First-principles data

## copper iron aluminum oxide CuFeAlO$_{4}$ (space group P2$_{1}$), at 300 kelvin
r2SCAN+U results
50% quantile of the κ$_{L}$-weighted phonon frequency distribution for a 100 nm grain size: 85 cm⁻¹
90% quantile of the κ$_{L}$-weighted phonon frequency distribution for a 100 nm grain size: 188 cm⁻¹

## silver cobalt fluoride AgCo$_{2}$F$_{6}$ (space group P-1), at 300 kelvin
r2SCAN+U results
50% quantile of the κ$_{L}$-weighted phonon frequency distribution for a 100 nm grain size: 68 cm⁻¹
90% quantile of the κ$_{L}$-weighted phonon frequency distribution for a 100 nm grain size: 223 cm⁻¹

## murdochite-type MnNi$_{6}$O$_{8}$, at 300 kelvin
r2SCAN+U results
50% quantile of the κ$_{L}$-weighted phonon frequency distribution for a 100 nm grain size: 105 cm⁻¹
90% quantile of the κ$_{L}$-weighted phonon frequency distribution for a 100 nm grain size: 260 cm⁻¹

## Ca$_{3}$La$_{3}$B$_{5}$O$_{15}$ (space group P6$_{3}$mc), at 600 kelvin
r2SCAN meta-GGA results
50% quantile of the κ$_{L}$-weighted phonon frequency distribution for a 100 nm grain size: 50 cm⁻¹
90% quantile of the κ$_{L}$-weighted phonon frequency distribution for a 100 nm grain size: 254 cm⁻¹

## dysprosium beryllium chromium sulfide Dy$_{3}$BeCrS$_{7}$ (space group P6$_{3}$), at 600 kelvin
r2SCAN meta-GGA results
50% quantile of the κ$_{L}$-weighted phonon frequency distribution for a 100 nm grain size: 45 cm⁻¹
90% quantile of the κ$_{L}$-weighted phonon frequency distribution for a 100 nm grain size: 181 cm⁻¹

## AgAsSeO$_{6}$ (space group P312), at 300 kelvin
r2SCAN meta-GGA results
50% quantile of the κ$_{L}$-weighted phonon frequency distribution for a 100 nm grain size: 188 cm⁻¹
90% quantile of the κ$_{L}$-weighted phonon frequency distribution for a 100 nm grain size: 398 cm⁻¹

## calcium bismuth tantalum oxide Ca$_{2}$BiTaO$_{6}$ (space group Cmc2$_{1}$), at 300 kelvin
r2SCAN meta-GGA results
50% quantile of the κ$_{L}$-weighted phonon frequency distribution for a 100 nm grain size: 46 cm⁻¹
90% quantile of the κ$_{L}$-weighted phonon frequency distribution for a 100 nm grain size: 394 cm⁻¹

## LaCuO2 (space group P63/mmc), at 600 K
r2SCAN meta-GGA results
50% quantile of the κ$_{L}$-weighted phonon frequency distribution for a 100 nm grain size: 58 cm⁻¹
90% quantile of the κ$_{L}$-weighted phonon frequency distribution for a 100 nm grain size: 145 cm⁻¹

## ZnSiN$_{2}$ (space group I-42d), at 300 kelvin
r2SCAN meta-GGA results
50% quantile of the κ$_{L}$-weighted phonon frequency distribution for a 100 nm grain size: 114 cm⁻¹
90% quantile of the κ$_{L}$-weighted phonon frequency distribution for a 100 nm grain size: 365 cm⁻¹

## barium strontium magnesium selenide BaSrMgSe$_{3}$ (space group Pnma), at 300 kelvin
r2SCAN+rVV10 results
50% quantile of the κ$_{L}$-weighted phonon frequency distribution for a 100 nm grain size: 51 cm⁻¹
90% quantile of the κ$_{L}$-weighted phonon frequency distribution for a 100 nm grain size: 112 cm⁻¹

## half-Heusler ZrFeTe, at 300 kelvin
r2SCAN meta-GGA results
50% quantile of the κ$_{L}$-weighted phonon frequency distribution for a 100 nm grain size: 122 cm⁻¹
90% quantile of the κ$_{L}$-weighted phonon frequency distribution for a 100 nm grain size: 192 cm⁻¹

## Zn$_{2}$Ba$_{2}$P$_{2}$O (space group C2/m), at 300 kelvin
r2SCAN meta-GGA results
50% quantile of the κ$_{L}$-weighted phonon frequency distribution for a 100 nm grain size: 54 cm⁻¹
90% quantile of the κ$_{L}$-weighted phonon frequency distribution for a 100 nm grain size: 138 cm⁻¹

## GeSiS$_{4}$ (space group I-4), at 600 kelvin
r2SCAN meta-GGA results
50% quantile of the κ$_{L}$-weighted phonon frequency distribution for a 100 nm grain size: 67 cm⁻¹
90% quantile of the κ$_{L}$-weighted phonon frequency distribution for a 100 nm grain size: 143 cm⁻¹

## gallium chromium molybdenum oxide GaCrMoO$_{6}$ (space group P4$_{2}$nm), at 300 kelvin
r2SCAN+U results
50% quantile of the κ$_{L}$-weighted phonon frequency distribution for a 100 nm grain size: 115 cm⁻¹
90% quantile of the κ$_{L}$-weighted phonon frequency distribution for a 100 nm grain size: 260 cm⁻¹

## cubic Gd$_{2}$Ge$_{2}$O$_{7}$, at 300 kelvin
r2SCAN meta-GGA results
50% quantile of the κ$_{L}$-weighted phonon frequency distribution for a 100 nm grain size: 92 cm⁻¹
90% quantile of the κ$_{L}$-weighted phonon frequency distribution for a 100 nm grain size: 265 cm⁻¹

## vanadium molybdenum fluoride VMoF$_{6}$ (space group R-3), at 300 kelvin
r2SCAN+U results
50% quantile of the κ$_{L}$-weighted phonon frequency distribution for a 100 nm grain size: 80 cm⁻¹
90% quantile of the κ$_{L}$-weighted phonon frequency distribution for a 100 nm grain size: 224 cm⁻¹

## lead oxide PbO (space group Pnma), at 300 kelvin
r2SCAN+rVV10 results
50% quantile of the κ$_{L}$-weighted phonon frequency distribution for a 100 nm grain size: 53 cm⁻¹
90% quantile of the κ$_{L}$-weighted phonon frequency distribution for a 100 nm grain size: 232 cm⁻¹

## Ba$_{3}$OTe$_{2}$ (space group Pnma), at 300 kelvin
r2SCAN+rVV10 results
50% quantile of the κ$_{L}$-weighted phonon frequency distribution for a 100 nm grain size: 40 cm⁻¹
90% quantile of the κ$_{L}$-weighted phonon frequency distribution for a 100 nm grain size: 111 cm⁻¹

## lanthanum bismuth oxide LaBiO$_{3}$ (space group R3c), at 300 kelvin
r2SCAN meta-GGA results
50% quantile of the κ$_{L}$-weighted phonon frequency distribution for a 100 nm grain size: 50 cm⁻¹
90% quantile of the κ$_{L}$-weighted phonon frequency distribution for a 100 nm grain size: 194 cm⁻¹

## Y$_{3}$SbO$_{3}$ (space group C2/m), at 300 kelvin
r2SCAN meta-GGA results
50% quantile of the κ$_{L}$-weighted phonon frequency distribution for a 100 nm grain size: 65 cm⁻¹
90% quantile of the κ$_{L}$-weighted phonon frequency distribution for a 100 nm grain size: 219 cm⁻¹

## barium palladium molybdenum oxide BaPdMoO$_{6}$ (space group P312), at 600 kelvin
r2SCAN meta-GGA results
50% quantile of the κ$_{L}$-weighted phonon frequency distribution for a 100 nm grain size: 60 cm⁻¹
90% quantile of the κ$_{L}$-weighted phonon frequency distribution for a 100 nm grain size: 264 cm⁻¹

## MgTiNi2Bi2 (space group I-42d), at 300 K
r2SCAN meta-GGA results
50% quantile of the κ$_{L}$-weighted phonon frequency distribution for a 100 nm grain size: 62 cm⁻¹
90% quantile of the κ$_{L}$-weighted phonon frequency distribution for a 100 nm grain size: 98 cm⁻¹

## magnesium indium chromium sulfide Mg$_{2}$InCr$_{3}$S$_{8}$ (space group R-3m), at 600 kelvin
r2SCAN meta-GGA results
50% quantile of the κ$_{L}$-weighted phonon frequency distribution for a 100 nm grain size: 69 cm⁻¹
90% quantile of the κ$_{L}$-weighted phonon frequency distribution for a 100 nm grain size: 207 cm⁻¹

## strontium calcium nitride SrCaN$_{2}$ (space group C2/m), at 300 kelvin
r2SCAN meta-GGA results
50% quantile of the κ$_{L}$-weighted phonon frequency distribution for a 100 nm grain size: 82 cm⁻¹
90% quantile of the κ$_{L}$-weighted phonon frequency distribution for a 100 nm grain size: 226 cm⁻¹